formula; space group; case; method; remark; result
tetragonal TiTaC2; No. 123; V_{Ta} (q = 0), 32-atom cell, from the pure elements; PET-OMat-S (machine-learned potential); -; defect formation enthalpy ΔHf 5.76 eV
tetragonal InAlN2; No. 122; -; PW91; doubtful: it includes the strain energy of another functional's geometry; formation enthalpy -0.67 eV atom⁻¹
rhombohedral Li4PCl(11-20) surface; No. 166; 8.4 Å film; MACE-MPA-0+D3(BJ) (machine-learned potential); -; surface energy σ 0.61 J m⁻²
W2CuAl5; Cmmm; under +1.6% of biaxial strain in the (110) plane; DFT-PBEsol; -; electronic DOS in a window of about ±0.4 eV centered on the Fermi energy 0.174 states/eV per atom
rhombohedral BiRuO3; No. 161; -; DFT (r2SCAN); doubtful; electronic DOS in a window of about ±0.4 eV centered on the Fermi energy 0.606 states/eV per atom
monoclinic PdCo3Ni3AgIn4; No. 6; -; DFT-PBEsol; doubtful: it includes the strain energy of another functional's geometry; formation enthalpy 0.12 eV atom⁻¹
orthorhombic TiNiGe; No. 62; V_{Ni} (q = 0), 24-atom cell; DFT-PBEsol; -; "average nearest-neighbor outward relaxation at the defect site -0.022 Å; largest displacement of a host atom 0.157 Å"
hexagonal NaBaPdH3; No. 194; -; WC; -; volume 15.7 Å^3/atom
RuIr2Si6; I4/mmm; (100) surface, 3.9 Å film; PET-OMat-S (machine-learned potential); -; surface energy σ 1.19 J m⁻²
monoclinic Hf2SSeTe2; No. 8; -; PBE+D3(BJ); -; "length of lattice vector a 14.22 Å; lattice parameter b 3.744 Å; unit-cell edge length c 6.528 Å; crystallographic density Dx 7.578 g cm⁻³; mean NN distance 2.670 Å; interaxial angle β in the conventional cell 114.2 deg"
Si3C; -; thin (11-20)-oriented layer, about 8 Å thick, with Sn for the outermost Si; DFT (LDA); -; electronic DOS in a window of about ±0.2 eV centered on the Fermi energy 0.276 states/eV per atom
monoclinic SiGe; No. 4; V_{Ge} (q = 0) (site 1 of 8), 32-atom cell, Ge-rich; DFT (r2SCAN); doubtful; defect formation enthalpy ΔHf 3.15 eV
monoclinic SnGeTeSe; No. 6; -; rev-vdW-DF2; -; "crystallographic density Dx 5.916 g cm⁻³; mean NN distance 2.741 Å; length of lattice vector a 4.626 Å; lattice parameter b 4.166 Å; unit-cell edge length c 11.59 Å; interaxial angle β in the conventional cell 90.22 deg"
hexagonal vanadium disilicide(0001) surface; -; 6.3 Å film; RPBE; doubtful: it includes the strain energy of another functional's geometry; surface energy σ 1.98 J m⁻²
monoclinic zirconium titanate(001) surface; No. 4; 10.3 Å film; RPBE; doubtful: it includes the strain energy of another functional's geometry; surface energy σ 2.01 J m⁻²
Hf5CN4; I4/m; (110) surface, 15.3 Å film; PET-OMAD-S (machine-learned potential); -; surface energy σ 2.16 J m⁻²
InGaSSe; P3m1; sheet, 1 layer; PBE+D3; -; ionization energy 5.83 eV
rhombohedral TiCrC2(10-10) surface; No. 166; 4.3 Å film; DFT (r2SCAN); doubtful: it includes the strain energy of another functional's geometry; surface energy σ 3.47 J m⁻²
monoclinic Ga2S2Se(010) surface; No. 9; 6.6 Å film; HSE06@PBE; -; electron affinity (EA) 3.57 eV
trigonal CoNi2Si6(11-20) surface; No. 164; 5.7 Å film; DFT-PBEsol; -; vacuum work function 5.01 eV
tetragonal Cd5Se4Te(100) surface; No. 119; 6.7 Å film; DFT-PBE; -; "mean NN distance 2.660 Å; slab thickness between the outermost nuclei 5.067 Å; shortest nearest-neighbor distance 2.626 Å"
orthorhombic CoAuGeSi; No. 31; -; RPBE; -; electronic DOS in a window of about ±0.2 eV centered on the Fermi energy 0.387 states/eV per atom
rhombohedral Zn2SSe(11-20) surface; No. 160; 4.0 Å film; HSE06@PBE; -; calculated band gap 3.65 eV
rhombohedral Hf2CN; No. 166; V_{N} (q = 0), 28-atom cell, from the pure elements; DFT-PBE; doubtful: it includes the strain energy of another functional's geometry; defect formation enthalpy ΔHf 3.42 eV
monoclinic WMoS2Se2; No. 8; -; r²SCAN+D3(BJ); -; "length of lattice vector a 26.15 Å; lattice parameter b 3.232 Å; unit-cell edge length c 5.592 Å; crystallographic density Dx 7.220 g cm⁻³; mean NN distance 2.441 Å; interaxial angle β in the conventional cell 102.3 deg"
B20 nickel monosilicide(001) surface; -; 6.8 Å film; DFT (LDA); -; surface energy σ 1.36 J m⁻²
orthorhombic LiC; No. 71; V_{Li} (q = 0), 32-atom cell, C-rich; DFT (LDA); doubtful: it includes the strain energy of another functional's geometry; defect formation enthalpy ΔHf 4.86 eV
monoclinic Hf3S4Se2; No. 12; -; PET-MAD-S 1.6+D3(BJ) (machine-learned potential); -; volume 23.4 Å^3/atom
tetragonal YPtGa3(100) surface; No. 119; 8.1 Å film; DFT-PBEsol; -; electronic DOS in a window of about ±0.2 eV centered on the Fermi energy 0.470 states/eV per atom
monoclinic Ge2SiN4; No. 6; O_{N} (site 1 of 8), 1 in 16; SCAN; -; "calculated widest DOS gap near the Fermi level EF 2.273 eV; calculated electronic gap between occupied and empty levels 0.107 eV"
tetragonal BaSrZrTiO6(100) surface; No. 82; 11.4 Å film; DFT-PBEsol; -; "mean NN distance 2.058 Å; slab thickness between the outermost nuclei 10.61 Å; shortest nearest-neighbor distance 1.759 Å"
orthorhombic HfTi3O8; No. 65; -; DFT-PBE; -; "length of lattice vector a 6.622 Å; lattice parameter b 6.666 Å; unit-cell edge length c 6.078 Å; crystallographic density Dx 5.571 g cm⁻³; mean NN distance 1.976 Å; mean interatomic distance between oxygen and its 3 nearest neighbouring atoms 2.007 Å"